Calculated properties

According to r2SCAN, the (311) surface of SrTi(PO4)2 (C2/c) (ending in half a plane of O over half a plane of O and O) has a surface energy per unit area of 0.68 J m⁻².

According to r2SCAN, the (011) surface of Sc3SiS2 (Immm) (ending in half a plane of Sc over S, Sc and Si) has a surface energy per unit area of 1.28 J m⁻².

At the r2SCAN level, the (10-11) surface of Y2CS (R-3m) (ending in half a plane of S over Y) shows a surface energy per unit area of 1.44 J m⁻².

At the r2SCAN+rVV10 level, Ag3SiSe4(001) (I-42m) (outermost layer a half-occupied layer of Ag, subsurface 2 Se) shows a surface energy per unit area of 0.40 J m⁻².

According to r2SCAN, V2GeC(10-10) (P63/mmc) (outermost layer Ge (out of V2Ge), subsurface 2 V (out of V2Ge) and 2 C) has a surface energy per unit area of 1.86 J m⁻².

At the r2SCAN level, CePdAs(10-10) (P63/mmc) (outermost layer a half-occupied layer of Ce, subsurface PdAs) shows a surface energy per unit area of 1.44 J m⁻².

At the r2SCAN+rVV10 level, the (21-34) surface of SrCaTe2 (R-3m) (ending in SrCaTe2 over SrCaTe2) shows a surface energy per unit area of 0.64 J m⁻².

At the r2SCAN level, Zr3TiN4(01-12) (R-3m) (outermost layer a half-occupied layer of N, subsurface a half-occupied layer of Zr, a half-occupied layer of N and ZrTi) shows a surface energy per unit area of 2.22 J m⁻².

According to r2SCAN+U, Na6MnO4(11-20) (P63mc) (outermost layer Na (out of NaO), subsurface O (out of NaO) and Na) has a surface energy per unit area of 0.56 J m⁻².

According to r2SCAN+rVV10, La3BiAsO(10-1) (P21/m) (outermost layer Bi, subsurface 2 La) has a surface energy per unit area of 1.09 J m⁻².

At the r2SCAN level, palladium diselenide(110) (C2/c) (outermost layer a half-occupied layer of Pd, subsurface Se) shows a surface energy per unit area of 0.65 J m⁻².

At the r2SCAN level, Mg6Ge2Si(110) (Immm) (outermost layer 3 Mg, subsurface Ge2Si) shows a surface energy per unit area of 0.66 J m⁻².

At the r2SCAN level, Ba3LaInO6(12-32) (R-3c) (outermost layer a half-occupied layer of La2O2, subsurface O, Ba and 2 O) shows a surface energy per unit area of 0.88 J m⁻².

At the r2SCAN level, Ba3RuO7(100) (P4/mbm) (outermost layer Ba, subsurface O) shows a surface energy per unit area of 0.44 J m⁻².

According to r2SCAN, the (01-1) surface of CaGeO3 wollastonite (P-1) (ending in O over 2 O) has a surface energy per unit area of 1.05 J m⁻².

According to r2SCAN, the (101) surface of YSc2AlC (P4/mmm) (ending in half a plane of YSc over ScAlC) has a surface energy per unit area of 1.80 J m⁻².

At the r2SCAN+rVV10 level, Sc2TeSe2(010) (Immm) (outermost layer Sc2TeSe2, subsurface Sc2TeSe2) shows a surface energy per unit area of 0.49 J m⁻².

At the r2SCAN level, FeRuO4(001) (P21/c) (outermost layer O, subsurface O and FeRu) shows a surface energy per unit area of 1.21 J m⁻².

At the r2SCAN level, Ba3GeO5(100) (P4/ncc) (outermost layer Ba, subsurface O) shows a surface energy per unit area of 0.78 J m⁻².

At the r2SCAN level, Li2MgBr4(010) (Cmmm) (outermost layer a half-occupied layer of MgBr2, subsurface Br) shows a surface energy per unit area of 0.17 J m⁻².

According to r2SCAN, K3Ag2F7(110) (Ccce) (outermost layer F, subsurface F, K and F) has a surface energy per unit area of 0.38 J m⁻².

At the r2SCAN level, Tb2Al3Si2(001) (C2/m) (outermost layer a half-occupied layer of Al, subsurface Al and Tb) shows a surface energy per unit area of 1.19 J m⁻².

At the r2SCAN level, the (113) surface of Pt4Si (P4/nmm) (ending in 2 Pt over Si) shows a surface energy per unit area of 1.65 J m⁻².

According to r2SCAN, beta-molybdenum disilicide(10-11) (outermost layer a half-occupied layer of Si, subsurface Si) has a surface energy per unit area of 2.14 J m⁻².

At the r2SCAN level, Mg2SnGeN4(110) (Pmn21) (outermost layer GeN, subsurface MgN) shows a surface energy per unit area of 1.70 J m⁻².

According to r2SCAN, the (111) surface of Mg3ZnO4 (P4/mmm) (ending in half a plane of ZnO over MgO) has a surface energy per unit area of 1.34 J m⁻².

At the r2SCAN level, low-temperature Ag7PS6 argyrodite(100) (outermost layer AgS (out of Ag2S), subsurface Ag (out of Ag2S), Ag, Ag, 4 S, Ag, S, Ag, Ag, 2 P, Ag, Ag, S, Ag, 4 S, Ag, Ag, Ag2S and Ag2S) shows a surface energy per unit area of 0.37 J m⁻².

According to r2SCAN, L12 Ag3In(100) (outermost layer a half-occupied layer of AgIn, subsurface 2 Ag) has a surface energy per unit area of 1.00 J m⁻².

According to r2SCAN, YRuO4(10-1) (P21/c) (outermost layer 2 O, subsurface O) has a surface energy per unit area of 1.48 J m⁻².

At the r2SCAN+rVV10 level, the (116) surface of CuGa2AsTe2 (I-4m2) (ending in CuGa2AsTe2 over CuGa2AsTe2) shows a surface energy per unit area of 0.59 J m⁻².

According to r2SCAN, YMnSi(103) (P4/nmm) (outermost layer Si, subsurface Y (out of YMn), Mn (out of YMn) and Si) has a surface energy per unit area of 1.60 J m⁻².

At the r2SCAN level, Hf2Ti2C3(100) (C2/m) (outermost layer a half-occupied layer of C, subsurface Hf) shows a surface energy per unit area of 2.98 J m⁻².